Computed values

bare monoclinic HfO2(001), Si atom (in H5Si2; bonded to 2 H and Si, and to O of the surface) of reacted Si2H6 (split into H5Si2 (on Hf and O) and H (on Hf)), coverage 0.95 per nm² by r2SCAN ΔSCF on r2SCAN+rVV10 geometries (remark: not checked against measurements; the surface is metastable, as it has a lower form; other products may be lower) -> chemical shift ΔEb of the silicon 2p3/2 binding energy relative to silicon bonded to 3 hydrogen atoms and to silicon in Si2H6 vapour 0.47 eV, Si 2p3/2 chemical shift in the initial-state approximation, referenced to silicon bonded to 3 H and one Si in the free Si2H6 molecule 1.81 eV, relaxation contribution to the Si 2p3/2 chemical shift, referenced to silicon bonded to 3 H and one Si in the free Si2H6 molecule -1.34 eV
Ru(0001), with a full layer of H in fcc hollows, Si atom (bonded to 3 O and C) of intact adsorbed (3-aminopropyl)triethoxysilane, coverage 0.63 per nm² by r2SCAN ΔSCF on r2SCAN+rVV10 geometries (remark: not checked against measurements; at best metastable, as a reacted form is lower; the hole is probably overscreened in this small cell) -> core-level Si 2p3/2 binding-energy shift (relative to Si bonded to 3 O and C in gaseous APTES, after adding the adsorbate-free surface's work function) 0.08 eV, final-state (screening) part of the Si 2p3/2 shift (relative to Si bonded to 3 O and C in gaseous APTES, after adding the adsorbate-free surface's work function) -1.07 eV